CaAgCoAs₂ (calcium silver cobalt arsenide) (I4̄m2, No. 119); optB88-vdW; magnetic moment: 0.00 μB/atom
SnCdSTe (Pmn2₁, No. 31); SCAN; theoretical band gap: 0.00 eV
Cs2TeCl6 (Fm-3m); MACE-MPA-0 (machine-learned potential); longitudinal speed of sound in a polycrystal: 2.226 km/s; transverse speed of sound in a polycrystal: 1.314 km/s; elastic Debye temperature: 131.3 K
1T-SnSe2 (P-3m1), +2.25% uniaxial strain along [11-20], other dimensions held; PBE+D3(BJ); lowest optical phonon at the zone centre (negative if imaginary): 121.0 cm⁻¹
In₄SiGe₃O₁₄ (R3̄m, No. 166); r²SCAN; theoretical smallest direct gap: 1.749 eV
CoNiSi4 (P4/mmm); GFN1-xTB (tight binding) (remark: without LO-TO splitting); highest zone-center phonon: 353 cm-1
BaPbPI (Pmm2, No. 25); PBE+D3(BJ); formation energy: -0.69 eV/atom
La₄B₂N₅ (C2/m, No. 12), ε_[100] = +1.6%, uniaxial; CHGNet 0.3.0 (machine-learned potential); volume: 15.2 Å³/atom
TaNbW₂C₂N₂ (Pmm2, No. 25), (001)-plane biaxial strain: +4.5%, cell clamped out of plane; r²SCAN; mean distance to the nearest neighbour: 2.256 Å; shortest distance from Ta to its first shell of neighbours: 2.227 Å; longest distance from Ta to its first shell of neighbours: 2.304 Å
AlB2-type HfB₂, +2.4% biaxial strain parallel to (0001); r²SCAN (remark: without LO-TO splitting); highest zone-center phonon: 725 cm-1
Ge8Si7C (Cm); PBE+D3; theoretical band gap: 0.00 eV
Sm₄CoPd₄As₅ (samarium cobalt palladium arsenide) (Cmcm, No. 63); PBE; volume: 20.0 Å³/atom